Computed values

According to r2SCAN meta-GGA, an O atom (bonded to 2 Ga and 1 Zn; 2.31 Å from the defect) at interstitial H (charge +1; as a hydroxyl; nearest metals In at 2.5 Å, Zn at 2.5 Å, Zn at 2.7 Å, Zn at 2.7 Å and In at 2.7 Å) in amorphous InGaZnO4 (cooled at 270 K/ps) (remark: not checked against measurements; a learned potential made the glass; without the cell's charged background, about 0.2 eV higher per unit of positive charge; with the core hole its sign may differ) has an initial-state O 1s core-level binding energy shift relative to the O average in the defect-free film of -0.08 eV and an initial-state O 1s core-level binding energy shift relative to the same atom in the defect-free structure of 0.16 eV.

According to RPBE//rev-vdW-DF2, Si3H8* -> SiH3SiHSiH3* + H* on RhSi(011) with the MnP structure, Si-terminated, in the b < a < c setting (remark: it probably has a faster way to split; the reactant is unbound in this method, so this means little) has an intrinsic activation energy of the surface step, from the adsorbed reactant of 0.51 eV.